Computed values

Hg2CdSe2S [Cmc21], (001) surface, ending in half a plane of Cd over Se2S and, on the other side, ending in half a plane of Cd over 2 Hg
functional: r2SCAN+rVV10
γ$_{avg}$: 0.53 J m-2
half the trace of the mean surface stress tensor (tensile positive): 0.2 N/m

orthorhombic Pr$_{3}$SbO$_{7}$(0 0 1) surface [Cmcm], Pr$_{2}$O$_{3}$-terminated, with 2 O beneath and, on the other side, terminated by 2 O, with PrSb beneath
functional: DFT (r2SCAN)
γ$_{avg}$: 1.29 J m-2
position of filled surface states above the valence band edge: 0.43 eV
unoccupied surface-state position below the conduction band edge: 0.25 eV
half the trace of the mean surface stress tensor (tensile positive): 0.2 N/m

monoclinic SnHgCu₂Te₂S₂(001) surface [C2], terminated by half a plane of Hg, with Te beneath
functional: r2SCAN+rVV10
γ$_{avg}$: 0.48 J m-2
half the trace of the mean surface stress tensor (tensile positive): 0.5 N/m

orthorhombic Pt$_{5}$Ga$_{3}$(0 1 0) surface [Cmmm], Pt$_{3}$Ga-terminated, with Ga beneath and, on the other side, Ga-terminated, with 2 Pt beneath
functional: DFT (r2SCAN)
γ$_{avg}$: 1.50 J m-2
half the trace of the mean surface stress tensor (tensile positive): 3.3 N/m

monoclinic Sb$_{3}$Se$_{4}$(1 1 $\bar{1}$) surface [C2/m], Se-terminated, with Sb beneath and, on the other side, Se-terminated, with Se beneath
functional: r2SCAN+rVV10
γ$_{avg}$: 0.20 J m-2
half the trace of the mean surface stress tensor (tensile positive): 1.3 N/m

Heusler MgNi$_{2}$In(1 0 0) surface, terminated by 2 Ni, with MgIn beneath and, on the other side, MgIn-terminated, with 2 Ni beneath
functional: DFT (r2SCAN)
γ$_{avg}$: 1.79 J m-2
half the trace of the mean surface stress tensor (tensile positive): 1.4 N/m

Sc4Ru3Al [R-3m], (10-11) surface, ending in Sc over Ru, Sc and Ru and, on the other side, ending in Al over Sc
functional: DFT (r2SCAN)
γ$_{avg}$: 1.72 J m-2
half the trace of the mean surface stress tensor (tensile positive): 1.9 N/m

SrMo6Se4S4 [P1], (100) surface, ending in Se over Mo and, on the other side, ending in Sr over S
functional: DFT (r2SCAN)
γ$_{avg}$: 0.58 J m-2
half the trace of the mean surface stress tensor (tensile positive): -0.8 N/m

tetragonal Hf$_{2}$NiRuSb$_{2}$(1 0 1) surface [I$\bar{4}$2d], Ni-terminated, with HfSb and Ni beneath and, on the other side, HfSb-terminated, with Ru, HfSb and Ru beneath
functional: DFT (r2SCAN)
γ$_{avg}$: 1.94 J m-2
half the trace of the mean surface stress tensor (tensile positive): 1.4 N/m

hexagonal Sc$_{3}$IrGa$_{5}$(10$\bar{1}$1) surface [P$\bar{6}$2m], Ga-terminated, with Sc beneath and, on the other side, Sc-terminated, with Ga beneath
functional: DFT (r2SCAN)
γ$_{avg}$: 1.69 J m-2
half the trace of the mean surface stress tensor (tensile positive): 0.6 N/m

orthorhombic Sc$_{4}$AgAl$_{3}$(0 0 1) surface [Pmmm], ScAl-terminated, with ScAl and ScAl beneath and, on the other side, ScAg-terminated, with ScAl beneath
functional: DFT (r2SCAN)
γ$_{avg}$: 1.21 J m-2
half the trace of the mean surface stress tensor (tensile positive): 1.3 N/m

tetragonal Sr$_{2}$CuRuO$_{6}$(0 0 1) surface [I4/m], O-terminated, with 2 Sr beneath and, on the other side, CuRuO$_{4}$-terminated, with O beneath
functional: DFT (r2SCAN)
γ$_{avg}$: 1.02 J m-2
half the trace of the mean surface stress tensor (tensile positive): 0.3 N/m

full-Heusler Ni$_{2}$ZrSn(1 0 0) surface, terminated by 2 Ni, with ZrSn beneath and, on the other side, ZrSn-terminated, with 2 Ni beneath
functional: DFT (r2SCAN)
γ$_{avg}$: 1.91 J m-2
half the trace of the mean surface stress tensor (tensile positive): 1.8 N/m

tetragonal GdNi$_{4}$P$_{2}$(1 0 0) surface [P4$_{2}$/mnm], Ni-terminated, with Ni and P beneath and, on the other side, Gd-terminated, with Ni beneath
functional: DFT (r2SCAN)
γ$_{avg}$: 1.96 J m-2
half the trace of the mean surface stress tensor (tensile positive): 1.3 N/m

rhombohedral Ba$_{3}$Mn$_{2}$PtO$_{9}$(10$\bar{1}$1) surface [R$\bar{3}$m], Ba-terminated, with O beneath and, on the other side, BaO-terminated, with Ba beneath
functional: r2SCAN+U
γ$_{avg}$: 0.83 J m-2
position of filled surface states above the valence band edge: 0.13 eV
unoccupied surface-state position below the conduction band edge: 0.55 eV
half the trace of the mean surface stress tensor (tensile positive): 0.6 N/m

BaBPO5 [P3121], (11-20) surface, ending in 2 O over 2 O, Ba2P2, 2 O, B, O, 2 O and 2 O and, on the other side, ending in 2 O over BaP, 2 O and 2 B
functional: DFT (r2SCAN)
γ$_{avg}$: 0.65 J m-2
position of filled surface states above the valence band edge: 0.49 eV
unoccupied surface-state position below the conduction band edge: 0.77 eV
half the trace of the mean surface stress tensor (tensile positive): 1.0 N/m

NiAsSe [P213], (110) surface, ending in Ni2AsSe over 2 As and, on the other side, ending in 2 Se over Ni2AsSe
functional: DFT (r2SCAN)
γ$_{avg}$: 0.93 J m-2
half the trace of the mean surface stress tensor (tensile positive): 1.3 N/m

trigonal Zr$_{6}$CO(10$\bar{1}$1) surface [P$\bar{3}$1c], Zr-terminated, with Zr beneath and, on the other side, O-terminated, with Zr beneath
functional: DFT (r2SCAN)
γ$_{avg}$: 1.92 J m-2
half the trace of the mean surface stress tensor (tensile positive): 1.7 N/m

hexagonal SrNi$_{3}$Ge$_{2}$(10$\bar{1}$1) surface [P6$_{3}$/mmc], Ni-terminated, with SrNi (out of SrNiGe) and Ge beneath and, on the other side, terminated by Ge (out of SrNiGe), with Ni and Ni beneath
functional: DFT (r2SCAN)
γ$_{avg}$: 1.49 J m-2
half the trace of the mean surface stress tensor (tensile positive): 0.6 N/m

CrB2 [P63/mmc], (0001) surface, ending in 2 B over Cr and, on the other side, ending in Cr over B
functional: DFT (r2SCAN)
γ$_{avg}$: 3.73 J m-2
half the trace of the mean surface stress tensor (tensile positive): 2.1 N/m

triclinic C$_{24}$H$_{22}$Na$_{2}$O$_{12}$P$_{4}$(0 1 0) surface [P$\bar{1}$], terminated by O (out of CO), with H beneath and, on the other side, O-terminated, with H, H, C (out of CO) and O beneath
functional: r2SCAN+rVV10
γ$_{avg}$: 0.36 J m-2
position of filled surface states above the valence band edge: 0.34 eV
half the trace of the mean surface stress tensor (tensile positive): 0.5 N/m

cubic MoGa$_{4}$(2 1 1) surface [Im$\bar{3}$m], terminated by 2 Ga, with MoGa$_{2}$ beneath and, on the other side, MoGa$_{2}$-terminated, with 2 Ga beneath
functional: DFT (r2SCAN)
γ$_{avg}$: 1.46 J m-2
half the trace of the mean surface stress tensor (tensile positive): 0.3 N/m

hexagonal Ba$_{5}$Mg$_{18}$Si$_{13}$(21$\bar{3}$0) surface [P$\bar{6}$2m], BaMg-terminated, with MgSi beneath and, on the other side, BaSi-terminated, with BaMg beneath
functional: DFT (r2SCAN)
γ$_{avg}$: 0.88 J m-2
half the trace of the mean surface stress tensor (tensile positive): 0.6 N/m

La4ZnIn3 [P4/mmm], (100) surface, ending in ZnIn3 over 4 La and, on the other side, ending in 4 La over ZnIn3
functional: DFT (r2SCAN)
γ$_{avg}$: 1.11 J m-2
half the trace of the mean surface stress tensor (tensile positive): 0.7 N/m